{"formula": "an isolated pair of neutral Cs and Tl atoms", "case": "lowest electronic state found, relative to the separate atoms", "xc": "scalar-relativistic Hartree-Fock", "remark": "not checked against measurements; lacks spin-orbit coupling, which matters here", "interaction energy at a separation of 2 Å [eV]": 11.38, "interaction energy at a separation of 2.2 Å [eV]": 6.256, "interaction energy at a separation of 2.4 Å [eV]": 3.409, "interaction energy at a separation of 2.6 Å [eV]": 1.799, "interaction energy at a separation of 2.8 Å [eV]": 0.898, "interaction energy at a separation of 3 Å [eV]": 0.415}
{"formula": "reaction Ir(acac)3(g) + 9/8 AlH3(N(CH3)3)(g) → Ir(s) + 9/8 AlH2(acac)(g) + 15/4 CH3CHO(g) + 33/16 C2H4(g) + 9/8 HCN(g)", "case": "acac: acetylacetonate", "xc": "optB88-vdW//rev-vdW-DF2", "remark": "this method missed its lab check, putting depositions too far uphill", "electronic reaction energy ΔEr [eV]": 2.60, "Gibbs free energy of reaction at 200 °C and 1 bar partial pressure of each gas [eV]": -2.95, "Gibbs free energy of reaction at 300 °C and 1 bar partial pressure of each gas [eV]": -3.99, "Gibbs free energy of reaction at 400 °C and 1 bar partial pressure of each gas [eV]": -5.02}
{"formula": "dissociative electron attachment to gas-phase Nb(SiH3)F4 forming SiH3⁻ and NbF4", "xc": "PBE0-D3(BJ)//ωB97X-D3(BJ)", "remark": "not checked against measurements", "minimum energy thermochemically required for the reaction at 0 K [eV]": 0.41}
{"formula": "amorphous multicomponent oxide with In, Ga and Zn cations in a mole ratio of 3:1:2", "case": "Zn atom (bonded to 3 O at 1.86 to 2.18 Å), quenched structure 3, no defects", "xc": "LAK on r²SCAN geometries", "remark": "such values missed their lab check; a learned potential made the glass", "QCC C_Q for Zn-67 [MHz]": -45.0}
{"formula": "a (110) superlattice of perovskite SrTiO3 and CaZrO3", "case": "1 and 1 cation planes in turn, stress-free, space group Ccc2", "xc": "r²SCAN+rVV10", "remark": "not checked against measurements", "normalized projection of the VBM onto O atoms": 0.95, "Ti-projected weight of the conduction band edge": 0.73, "Zr-projected weight of the conduction band edge": 0.19}
{"formula": "clean m-HfO2(001)", "case": "surface Hf atom (bonded to 6 O, and to Cl of the adsorbate; 1.1 Å below the adsorbate-free surface's top heavy atom) beside reacted SiMe3Cl (split into C3H9Si (on O) and Cl (on Hf)), surface concentration Γ = 0.95 nm⁻²", "xc": "PBEsol ΔSCF on r²SCAN+rVV10 geometries", "remark": "its lab check passed, but had no case like this; the surface is metastable, as it has a lower form; its calibration, in a metal, may not carry over; other products may be lower; less sure for a transition metal in a compound", "Hf 4f7/2 core ionization energy (relative to the vacuum level of the surface with no adsorbate, calibrated using one experimental peak) [eV]": 21.65}
{"formula": "Nb(110) + 0.8 F nm⁻² (terrace)", "case": "etch step *NbO + *F → NbOF(g) (the Nb is an adatom, and takes F from the terrace), simulation cell with a 1.23 nm² cross-section parallel to the surface", "xc": "r²SCAN+rVV10", "remark": "not checked against measurements; the open-shell product is less sure", "Ea,overall (largest rise from any state to a later one, incl. desorption) [eV]": 5.44}
{"formula": "(Si2Ga)≡N• dangling bond near the Si3N4/polar GaN interfaces", "case": "1.5 Å into the amorphous Si3N4 from interface 1, the Ga face, (0001), of GaN against Si3N4, total charge 0, reaction: N• + H2 → N-H + H", "xc": "r²SCAN+rVV10 + transition-state theory with a kT/h prefactor", "remark": "one path at one site in one model; the released atom ends up bonded, not free; not checked against measurements", "log10(k_rev/s⁻¹) with zero-point energy correction at 125 °C": -7.7, "log10(k_rev/s⁻¹) with zero-point energy correction at 400 °C": 0.9}
{"formula": "amorphous multicomponent oxide with In, Ga and Zn cations in a mole ratio of 3:2:1", "case": "O atom (bonded to 4 In; 3.59 Å from the defect) at interstitial H (charge -1; as a hydroxyl; nearest metals Ga at 2.4 Å, In at 2.8 Å, In at 2.9 Å, In at 3.1 Å and Ga at 3.1 Å)", "xc": "HSE06 on r²SCAN geometries", "remark": "such values missed their lab check; a learned potential made the glass; metals trap two of the electrons, and in HSE06 such forms are almost never as stable as charge +1; includes a lasting rearrangement of the glass", "¹⁷O quadrupolar coupling constant C_Q [MHz]": 4.79}
{"formula": "gas-phase reaction GaMe2 → GaMe + Me", "xc": "a collision-limit estimate on r²SCAN-D4//PBE0-D3(BJ)", "remark": "not checked against measurements", "upper-limit estimate of log10(k∞ / s⁻¹) at T = 200 °C": 1.1, "upper-limit estimate of log10(k∞ / s⁻¹) at T = 300 °C": 3.8, "upper-limit estimate of log10(k∞ / s⁻¹) at T = 400 °C": 5.8}
{"formula": "amorphous Al2O3 with 7.2×10¹⁴ OH/cm²", "case": "reaction O-H* + Ru(cymene)(chd) → O-Ru(chd)(cymene·H)* (Ru(cymene)(chd) = (1,3-cyclohexadiene)(p-cymene)ruthenium), at a gas pressure of 10 Pa, in a 1.11 nm² simulation cell", "xc": "transition-state theory on ωB97M-V//r²SCAN+rVV10", "remark": "r2SCAN+rVV10 missed its lab check on sticking probabilities; a lower path may exist; an approximate top, which may be no true saddle; crowded by its periodic images; includes a surface proton's move; one patch of a glass that a learned potential made; the slab has a lower form", "log10 of the rate constant from the adsorbed state in s⁻¹ at 250 °C": -9.8}
{"formula": "tetragonal Mg2Ir5SiB2", "sg": "#127", "case": "r2SCAN-relaxed structure", "xc": "HSE06 hybrid DFT", "average carrier speed at the Fermi level [×10⁵ m/s]": 9.60}
{"formula": "gaseous SnOI", "case": "name: iodooxotin", "xc": "B2GP-PLYP-D3(BJ)//ωB97X-D3(BJ)", "remark": "not checked against measurements; probably a little low, as the bonds to iodine come out too short", "vertical EA [eV]": 3.06, "anion vertical electron detachment energy (VEDE) [eV]": 3.81}
{"formula": "O penetration TS at NbSi2(10-12) (Si-terminated)", "case": "adsorbed oxygen at 4.9 atoms per nm² (5 per cell), only the most loosely bound atom going subsurface, between its most favorable sites on the surface and at most 2.15 Å below it", "xc": "rev-vdW-DF2", "remark": "the saddle leads to a state with another adatom moved", "smaller of the two oxygen normal-mode frequencies transverse to the reaction path with the host immobilized [cm⁻¹]": 382, "O vibrational frequency (higher of two transverse modes, frozen lattice) [cm⁻¹]": 592}
{"formula": "adsorbate-free Cu(111) against model SiOCH (methylated a-SiO2, 2.8 Si-bound CH3 and 1.4 OH per square nanometre)", "case": "initial uptake of bis(ethylcyclopentadienyl)ruthenium after the inhibitor 2,2,6,6-tetramethyl-3,5-heptanedione (enol) (100 Pa; a layer with a one-molecule gap in each cell wherever it stays), p_precursor = 10 Pa", "xc": "transition-state theory on r²SCAN+rVV10 (no better than guessing on published processes)", "remark": "this method missed its lab check on sticking probabilities; first steps on ideal surfaces, not a film's selectivity; one patch of a glass that a learned potential made; the limits are for a further step that takes 1 s or no time; the slab may have a lower form; this approach missed its lab check on selectivity; uptake on Cu(111) may be too high; uptake on SiOCH may be too high", "log10 uptake-rate ratio, Cu(111) over SiOCH, at 150 °C (lower bound)": 11.9, "upper estimate of log10 of the uptake rate on Cu(111) relative to SiOCH at 150 °C": 15.8}
{"formula": "amorphous SiO2 with 4.1×10¹⁴ OH/cm²", "case": "reaction O-H* + Ru(PhEt)(Et-chd) → O-Ru(PhEt)(Et-chd·H)* (Ru(PhEt)(Et-chd) = (1-ethyl-1,4-cyclohexadiene)(ethylbenzene)ruthenium) at a full inhibitor layer of (dimethylamino)trimethylsilane (bound by SiMe3(NMe2) + H* → SiC3H9* + C2H7N; 2.8 per nm²), at a gas pressure of 10 Pa, in a 1.45 nm² simulation cell", "xc": "transition-state theory on optB88-vdW//r²SCAN+rVV10", "remark": "not checked against measurements; a higher saddle may lie on the way; a spectator ligand has slipped on or left its metal; an unconfirmed saddle; one patch of a glass that a learned potential made; the slab has a lower form; with estimated vibrations", "log10 of the rate constant of the reverse reaction in s⁻¹ at 250 °C": 5.3}